HSE06 with spin–orbit coupling run on Ga_Ge at film site 11 of the a-Ti0.50(Si,Ge)0.50/Si0.5Ge0.5 contact (wide sample 4, neighbors: 4 Ti, 2 Ge, 1 Si) finished: E_seg (bulk → site) = -0.92 eV, n-SBH change = 0.014 eV
r2SCAN (our DFT code, on VASP's structure) run on substitutional P on Si site 4 (1 Ni, 2 Ge and 2 Si neighbors) in plane 2 of the amorphous Ni0.50(Si,Ge)0.50/Si0.5Ge0.5 interface (sample 4) finished: E_seg (bulk → site) = -1.07 eV, n-SBH change = -0.151 eV
HSE06 with spin–orbit coupling run on S for Si in plane 3 (site 5, with 4 Si as neighbours) at a contact of amorphous Ti0.50Si0.50 on Si, wide sample 7 finished: E_seg (bulk → site) = -1.48 eV, n-SBH change = -0.411 eV
HSE06 with spin–orbit coupling run on arsenic impurity occupying silicon site 1 in plane 4, surrounded by 4 Si, at an amorphous Ti0.33Si0.67 contact on silicon (sample 3) finished: E_seg (bulk → site) = -0.53 eV, n-SBH change = -1.063 eV